Simulation summary

crystal	symmetry	measured	method	remark	TO phonon at Γ [cm⁻¹]
tetragonal Na3PS4	P-421c	-	r²SCAN+rVV10	the highest polar mode's	561
Li2ZrF6	P-31m	-	revPBE	the highest polar mode's	458
perovskite KMgF3	-	-	MS2	the highest polar mode's	469
zinc-blende CdTe	#216	zone-centre TO phonon = 140 cm⁻¹ (single crystal, 293 K, polished on pitch, infrared reflectivity)	vdW-DF3-opt2	-	138
rock-salt RbF	Fm-3m	zone-centre TO phonon = 156 cm⁻¹ (infrared reflectivity oscillator fit)	HSEsol	-	152
BiTeI	#156	-	r²SCANh	the highest polar mode's	153
sulvanite (Cu3VS4)	-	-	r²SCAN+rVV10	the highest polar mode's	451
rock-salt KCl	-	zone-centre TO phonon = 142 cm⁻¹ (infrared reflectivity oscillator fit)	rVV10	-	154
HgTe	F-43m	zone-centre TO phonon = 14.6 meV (zincblende, 4 K)	AM05	-	104
rock-salt NaCl	#225	zone-centre TO phonon = 165 cm⁻¹ (rock salt)	r²SCAN+D3	-	185
rock-salt TiN	-	-	r²SCAN, harmonic	-	522
zinc-blende InSb	F-43m	zone-centre TO phonon = 179.8 cm⁻¹ (Raman)	r2SCAN meta-GGA	-	174